Simulation summary

- amorphous In-Zn oxide (In:Zn = 1:2), Zn atom (bonded to 4 O at 1.92 to 2.04 Å) (the higher in coupling of 2 such), defect-free, quenched sample 7: DFT (r2SCAN) (remark: such values missed their lab check; a learned potential made the glass) electric quadrupole interaction constant C_Q(⁶⁷Zn) 15.3 MHz, quadrupolar asymmetry 0.33
- gallium zinc oxide (amorphous, 1 Ga per 5 Zn), Zn atom (bonded to 4 O; 3.71 Å from the defect) at an O vacancy (charge 0; the missing O was bonded to 1 Ga and 3 Zn; nearest metals Zn at 1.5 Å, Zn at 1.6 Å, Zn at 1.6 Å, Ga at 2.6 Å and Zn at 3.2 Å): HSE06 on r²SCAN geometries (remark: such values missed their lab check; a learned potential made the glass) electric quadrupole interaction constant C_Q(⁶⁷Zn) -9.9 MHz
- gallium zinc oxide (amorphous, 1 Ga per 2 Zn), Zn atom (bonded to 5 O at 1.95 to 2.12 Å), melt-quench model no. 6, without defects: DFT (r2SCAN) (remark: such values missed their lab check; a learned potential made the glass) electric quadrupole interaction constant C_Q(⁶⁷Zn) -22.0 MHz, quadrupolar asymmetry 0.60